We ran TASK on interstitial H near the interface of Hf0.5Zr0.5O2/SiO2 on Si(001) (2.3 Å into the amorphous Hf0.5Zr0.5O2 from interface 2, the first interface of SiO2 with Hf0.5Zr0.5O2, bonded to 1 O at charge +1, bonded to 2 Hf at charge -1) (remark: one site in one model; includes a wider rearrangement of the stack; not converged with the cell's size; the same calculation in HSE06 missed its lab check) and found that its transition level above valence band of Si (+1/-1) is 0.43 eV.

When Sr/Ge co-substituted wurtzite AlN with cation-site fractions of 25% Sr and 25% Ge (fully relaxed Al24Sr12Ge12N48 supercell, one special quasi-random structure) is calculated with hybrid DFT (HSE06) (remark: the same calculation in r2SCAN+rVV10 missed its lab check), the optical permittivity perpendicular to c is 4.85 and the optical permittivity along c is 4.92.

When an O atom (neighbours Zn at 1.90 Å (which has 4 O), In at 2.09 Å (3 O), In at 2.19 Å (6 O); 3.41 Å from the defect) at an O vacancy with one H 3.6 Å away (charge -1; as H on metal; the missing O was bonded to 3 In; the metals nearest to the vacant site are Ga at 1.7 Å, In at 1.7 Å, In at 2.3 Å, In at 3.1 Å and In at 3.1 Å) in amorphous phase of In-Ga-Zn-O with 3:1:1 cation stoichiometry is calculated with DFT (r2SCAN) (remark: not checked against measurements; a learned potential made the glass; it may ionize in a larger cell; metals trap two of the electrons, and in HSE06 such forms are almost never as stable as charge +1; without the cell's charged background, about 0.2 eV higher per unit of positive charge; with the core hole its sign may differ), the initial-state O 1s binding-energy shift (relative to its element's mean in the defect-free film) is -0.54 eV and the initial-state O 1s binding-energy shift (relative to the same atom without the defect) is -0.34 eV.

We ran hybrid DFT (HSE06) on zirconium-site gallium next to oxygen-site nitrogen (GaZr–NO) in monoclinic ZrO2 (#14) (lowest-energy structure taken separately for each charge) (remark: not checked against measurements) and found that its relaxation volume (charge +3, Fermi level at the valence band top) is 6.1 Å³ and its relaxation volume (charge +3, Fermi level at the conduction band bottom) is 4.4 Å³.

When the gas-phase abstraction Hf(N(CH3)2)3Cp + H → Hf(CH3NCH2)(N(CH3)2)2Cp + H2 is calculated with PW6B95-D3(BJ)//ωB97X-D3(BJ) (remark: the same calculation in ωB97M-V missed its lab check on transition metals' reaction enthalpies), the reaction enthalpy at 298 K is -72.3 kJ/mol.

We ran r2SCAN with semicore states on an In atom (bonded to 5 O at 2.12 to 2.15 Å) in amorphous In-Zn oxide (In:Zn = 2:1) (defect-free, quenched sample 5) (remark: such values missed their lab check, which had only other elements; a learned potential made the glass) and found that its quadrupole coupling C_Q of ¹¹⁵In is 158 MHz.

We ran ωB97M-V/SMD//B3LYP-D4 on the fourth transition state in the aqueous cleavage of the Zr-O bond of Zr(OH)3-OZr(OH)3 (a cluster model of ZrO2) by HF2⁻ (1 further explicit water, etchant at 1 mol/L, a path on which the metal first binds the new group; at this point: Zr-O breaks) and found that its Zr-O Wiberg bond order (bond to the leaving group) is 0.06, its intrinsic atomic orbital charge on the central Zr is 1.82 e and its intrinsic atomic orbital charge on the leaving O is -0.86 e.

We ran HSE06 ΔSCF on r2SCAN+rVV10 geometries on a Si atom (bonded to H and 3 C) of intact adsorbed SiHMe3 on bare (0001) β-Si3N4 (at a coverage of 0.67/nm²) (remark: not checked against measurements; the surface is metastable, as it has a lower form; at best metastable, as a reacted form is lower) and found that its core-level Si 2p3/2 binding-energy shift (relative to Si bonded to H and 3 C in gaseous SiHMe3) is 0.97 eV.

We ran binary-encounter-Bethe (BEB) theory on Hartree-Fock orbitals with an ωB97M-V threshold on gaseous SbCl2(OtBu) (name: (tert-butoxo)dichloroantimony) (remark: not checked against measurements) and found that its electron energy at the peak of the ionization cross section is 74 eV.

When a Ga atom (bonded to 4 O; 3.09 Å from the defect) at an O vacancy (charge +2; the missing O was bonded to 2 Ga and 1 Zn; nearest metals Zn at 2.1 Å, Ga at 2.1 Å, Ga at 2.5 Å, Ga at 3.1 Å and Ga at 3.7 Å) in amorphous GaZnO_x (Ga/Zn = 1/1) is calculated with HSE06 on r2SCAN geometries (remark: such values missed their lab check; a learned potential made the glass; includes a lasting rearrangement of the glass; the sign means little, as η is near 1), the quadrupole coupling C_Q of ⁷¹Ga is 16.9 MHz.

When a Ga atom (with a share of the trapped electrons; neighbours O at 1.86, 1.87 and 1.87 Å; nearest metal Zn at 2.61 Å; 1.63 Å from the defect) at an O vacancy (charge 0; the missing O was bonded to 1 Ga and 3 Zn; nearest metals Ga at 1.6 Å, Zn at 1.7 Å, Zn at 1.8 Å, Zn at 2.7 Å and Zn at 3.0 Å) in amorphous phase of In-Ga-Zn-O with 1:3:6 cation stoichiometry is calculated with DFT (r2SCAN) (remark: such values missed their lab check; a learned potential made the glass; the sign means little, as η is near 1), the quadrupole coupling C_Q of ⁷¹Ga is -5.7 MHz and the field-gradient asymmetry η is 0.85.

We ran ωB97M-V/C-PCM//B3LYP-D4 on the aqueous oxidation of the Ge-Si bond of GeH(OH)2-SiH3 (a cluster model of SiGe) by H2O2 with F⁻ (3 further explicit waters, etchant at 1 mol/L, its parts already together, multistep oxidation) (remark: this method missed its lab check) and found that its Gibbs energy of the reactant complex relative to the separated reactants (25 °C) is 9.4 kJ/mol, its Gibbs energy of the first transition state relative to the separated reactants (Si-F forms, 25 °C) is 57.0 kJ/mol, its Gibbs energy of the first intermediate relative to the separated reactants (with the bond whole, 25 °C) is -1.8 kJ/mol, its Gibbs energy of the second intermediate relative to the separated reactants (with the bond broken and nothing in its place, 25 °C) is 7.0 kJ/mol, its Gibbs energy of the third intermediate relative to the separated reactants (with the bond broken and nothing in its place, 25 °C) is -18.0 kJ/mol and its Gibbs energy of the fourth intermediate relative to the separated reactants (with the bond broken and nothing in its place, 25 °C) is 17.6 kJ/mol.

When the reactant complex of the gas-phase ligand exchange RhHF5 + AlH3 → RhH2F4 + AlH2F (quartet) is calculated with ωB97X-D3(BJ), the Al-F distance (bond that the reaction forms) is 1.77 Å and the Al-F Mayer bond order (bond that the reaction forms) is 0.69.

We ran DFT (r2SCAN) on a Ga atom (bonded to 5 O; 3.90 Å from the defect) at interstitial H (charge -1; as H on metal; nearest metals Ga at 1.6 Å, Zn at 1.8 Å, Zn at 3.0 Å, Ga at 3.4 Å and Ga at 3.4 Å) in amorphous GaZnO_x (Ga/Zn = 2/1) (remark: such values missed their lab check; a learned potential made the glass; usually not the lowest form at this charge) and found that its quadrupole coupling C_Q of ⁷¹Ga is 23.6 MHz and its field-gradient asymmetry η is 0.08.

When rutile-type TiO2 with 1 substitutional Ga on the Ti sublattice and 1 interstitial Li per 16-formula-unit cell (single-domain Cm phase, lowest-energy configuration sampled, clamped at its stress-free lattice, 0 K, parent rutile axes ordered a ≤ b) is calculated with DFT (PBEsol) (remark: the same calculation in r2SCAN+rVV10 missed its lab check; the rutile cell can't hold a distortion that may lower it; undoped rutile TiO2 comes out much too soft), the lowest principal static permittivity is 88.7, the middle principal static permittivity is 110 and the highest principal static permittivity is 170.

We ran DFT (r2SCAN) on H at an interstitial site in amorphous In-Ti oxide (In:Ti = 5:1 at. ratio) (sample #2, 155 atoms) (remark: a learned potential made the glass; the activation energy is too high, to judge by measurements on In-Ga-Zn oxides) and found that its long-range migration barrier from the deepest site (charge +1) is 1.46 eV.

We ran r2SCAN on r2SCAN+rVV10 geometries on the reaction Hf-O + H2S → Hf-SH + H-O of one molecule with one Hf-O bond in amorphous HfSiO4 (at one 2.06 Å bond picked as typical, with the attacked Hf bonded to 6 O, and the leaving O to 3 Hf at angles of 111° and 115° to the bond) (remark: not checked against measurements; a learned potential made the glass; other bonds change too; the search is unsure in glasses with a metal) and found that its energy of the molecule beside the bond before it reacts (relative to the free gas and the empty glass) is 1.19 eV.

We ran DFT (r2SCAN) on the recoil ejection of NH from the surface of amorphous Si2N2O with NH2, OH and NH at 1.7, 3.4 and 3.4 per nm² respectively (whole NH group kicked along the outward surface normal, 2 N–Si bonds to the surface, group's N atom 1.94 Å below the topmost atom, 1.18 nm² cell, 0 K) (remark: not checked against measurements; a learned potential made the glass) and found that its frozen-atom removal energy (to take neutral NH far away with every atom frozen) is 7.40 eV.

When Zn replacing Si near the amorphous SiO2/amorphous InGaZnO4 interface (structural model 2) (1.9 Å from interface 2 in a-SiO2, coordinated by 4 O) is calculated with HISS (remark: one site in one model; shallow levels aren't counted; includes a wider rearrangement of the stack), the stable charge with the Fermi level at the VBM of amorphous InGaZnO4 is 0.00 e and the stable charge with the Fermi level at the CBM of amorphous InGaZnO4 is -2 e.

When an O atom (bonded to 2 In and 1 Ga; 2.92 Å from the defect) at an O vacancy holding one H (charge -1; as H on metal; the missing O was bonded to 3 Ga; nearest metals Ga at 1.5 Å, Ga at 2.1 Å, Ga at 2.4 Å, Ga at 3.7 Å and Ga at 3.8 Å) in amorphous In-Ga-Zn oxide (In:Ga:Zn = 1:4:1) is calculated with DFT (r2SCAN) (remark: not checked against measurements; a learned potential made the glass; metals trap two of the electrons, and in HSE06 such forms are almost never as stable as charge +1; without the cell's charged background, about 0.2 eV higher per unit of positive charge; with the core hole its sign may differ), the initial-state O 1s binding-energy shift (relative to its element's mean in the defect-free film) is -0.35 eV and the initial-state O 1s binding-energy shift (relative to the same atom without the defect) is -0.18 eV.

We ran optB88-vdW//rev-vdW-DF2 on the reaction of adsorbed NH3 with adsorbed I to form adsorbed NH2 and HI on the Si-terminated (210) surface of HfSi (lattice constants b < c < a) (remark: the same calculation in rev-vdW-DF2 missed its lab check; a lower minimum lies just before the saddle) and found that its activation barrier from the separately adsorbed reactants is 1.73 eV.

When gaseous MoCl5(OH) (name: pentachloro(hydroxo)molybdenum) is calculated with binary-encounter-Bethe (BEB) theory on Hartree-Fock orbitals with an ωB97M-V threshold (remark: not checked against measurements), the total electron-impact ionization cross section at 12 eV is 0.282 Å² and the total electron-impact ionization cross section at 15 eV is 2.11 Å².

When a Ga atom (bonded to 5 O; 2.43 Å from the defect) at interstitial H (charge -1; as a hydroxyl; nearest metals Ga at 2.4 Å, In at 2.6 Å, Ga at 2.6 Å, Ga at 2.9 Å and In at 3.2 Å) in amorphous InGaO_x (In/Ga = 1/5) is calculated with DFT (r2SCAN) (remark: not checked against measurements; a learned potential made the glass; metals trap two of the electrons, and in HSE06 such forms are almost never as stable as charge +1; includes a lasting rearrangement of the glass; without the cell's charged background, about 0.2 eV higher per unit of positive charge; with the core hole its sign may differ), the initial-state Ga 1s binding-energy shift (relative to its element's mean in the defect-free film) is 0.46 eV and the initial-state Ga 1s binding-energy shift (relative to the same atom without the defect) is 0.25 eV.

We ran RPBE on r2SCAN geometries on scandium-site calcium (CaSc) in intermetallic ScAl (#221) (remark: not checked against measurements) and found that its solution energy (against bulk Ca and bulk Sc) is 0.85 eV.

When Bi on Zn's site in MgZnO2 (Pmc21) (an ordered alloy) is calculated with hybrid DFT (HSE06) (remark: a further charge may be stable), the highest stable charge is 3 e and the lowest stable charge is 0.00 e.

We ran rev-vdW-DF2 on the band of the Hf-Cl stretch of Cl bonded to Hf (one mode per cell) at the reacting site after the step N-H* + HfCl4 → N-HfCl3* + HCl on GaN(10-10), with one NH2 on each top Ga and one H on each top N (1.0 nm² cell) (remark: not checked against measurements; the product may have lower forms) and found that its infrared intensity (per cell, field normal to the surface) is 32 km/mol.

We ran PBEsol ΔSCF on r2SCAN+rVV10 geometries on an N atom (in C4H13N2OSn; bonded to 2 C and Sn, and to In of the surface) of the adsorbed product of the step O-Sn(NMe2)3* + H2O → O-Sn(NMe2)2(OH)* + HNMe2 (earlier: Sn(NMe2)4 binds at O-H and loses NMe2 as HNMe2) on hydroxyl-terminated bixbyite In2O3(111) with 3.4 bridging OH groups per square nanometer (at a coverage of 0.56/nm²) (remark: its lab check passed, but had no case like this; the product may have lower forms) and found that its core-level N 1s binding energy (from the vacuum level of the adsorbate-free surface, calibrated to one measured line) is 402.78 eV.

When the solute element Co at the (0001)-oriented free surface of Ru (#194) (close-packed A step (square-faceted riser), non-reconstructed (01-19) vicinal with terraces of mean width 10.5 Å bounded alternately by A and B steps, Co dopant on an outermost-layer Ru site midway between steps, line density 1 per 8.1 Å of step) is calculated with DFT (PBEsol), the height above the unrelaxed terrace is -0.14 Å and the shortest Co-Ru distance is 2.50 Å.

We ran r2SCAN on r2SCAN+rVV10 geometries on a surface O atom (bonded to 2 Hf, and to Zr of the adsorbate; 0.1 Å above the adsorbate-free surface's top heavy atom) beside the adsorbed product of the step ZrCl4 → ZrCl3* + Cl* on HfO2(-111) (monoclinic, clean surface) (at a coverage of 0.76/nm²) (remark: the product may have lower forms) and found that its Bader charge of O (ground state) is -1.26 e and its Bader charge of O (with the core hole, counting its charge) is -0.78 e.

When magnesium-site scandium next to a magnesium vacancy (ScMg–VMg) in MgO (magnesium oxide) (charge 0, spin 1/2, about Cs symmetry, nucleus: O with 5 Mg at 2.00 to 2.06 Å, 3.06 Å from the atom with the most spin) is calculated with hybrid DFT (HSE06) (remark: HSE06, which gave the structure, may spread the hole too far), the principal ¹⁷O hyperfine value (smallest in size) is 2.55 MHz, the principal ¹⁷O hyperfine value (middle in size) is 2.55 MHz, the principal ¹⁷O hyperfine value (largest in size) is -15.5 MHz and the core-polarization part of the isotropic ¹⁷O hyperfine coupling is 4.89 MHz.

When an O atom (bonded to 1 In, 1 Ga and 1 Zn; 3.33 Å from the defect) at interstitial H (charge -1; as H on metal; nearest metals In at 1.9 Å, In at 2.0 Å, In at 3.0 Å, Zn at 3.5 Å and Zn at 3.6 Å) in amorphous phase of In-Ga-Zn-O with 2:1:3 cation stoichiometry is calculated with HSE06 on r2SCAN geometries (remark: such values missed their lab check; a learned potential made the glass; usually not the lowest form at this charge; includes a lasting rearrangement of the glass), the quadrupole coupling C_Q of ¹⁷O is 3.55 MHz.

We ran HSE06 ΔSCF on an O atom (bonded to 3 Si at 1.79 to 1.85 Å; 4.3 Å from the defect's centre; 4.5 Å into the amorphous SiO2 from the interface) at an O vacancy (charge +2; 5.5 Å into the amorphous SiO2 from the interface) in a stack of SiO2/GaN(1-100) (remark: atoms' shifts narrowly missed their lab check; one small model of the interface) and found that its core-level O 1s binding-energy shift (relative to the same atom without the defect) is 3.19 eV.